When lattice diffusion of W in Cu is calculated with DFT-PBEsol (remark: the same calculation in r2SCAN missed its lab check), the migration energy of the substitutional tungsten–copper vacancy complex is 1.14 eV.